Simulation summary

Formula & Space group & Theory & Result \\
\hline
MnSn(BO3)2 & R-3 & HSE06 with independent particles & Abbe number on HSE06's bands 53.6; electronic permittivity by independent particles on HSE06's bands 3.13; absorption coefficient at 193 nm on HSE06's bands 5.58 per μm \\
La3TbO6 & R-3 & HSE06 with independent particles & Abbe number on HSE06's bands 41.5; electronic permittivity by independent particles on HSE06's bands 3.60; absorption coefficient at 193 nm on HSE06's bands 15.91 per μm \\
calcite-type FeBO3 & - & HSE06 with independent particles & Abbe number on HSE06's bands 18.1; electronic permittivity by independent particles on HSE06's bands 3.95; absorption coefficient at 193 nm on HSE06's bands 36.40 per μm \\
Mn(BF4)F & C2/c & HSE06 with independent particles & Abbe number on HSE06's bands 105.8; electronic permittivity by independent particles on HSE06's bands 1.87 \\